Compound; Functional; Remark; Ta-L bond length in the reactant (L = leaving ligand, bound through H) [Å]; Total Wiberg-Mayer bond index to the leaving ligand; k_rel (relaxed force constant) of the bond undergoing dissociation [N/m]; Bader charge of the leaving ligand in the reactant [e]; Bond snapping energy (electronic, unrelaxed fragments) [kJ/mol]
gas-phase reaction TaH → Ta + H; PBE0-D3(BJ); "spin-orbit coupling is treated only roughly; a ground state's spin is unsure"; 1.738; 0.95; 204; -0.45; 247
gas-phase reaction TaH2 → TaH + H; PBE0-D3(BJ); -; 1.781; 0.90; 188; -0.51; 320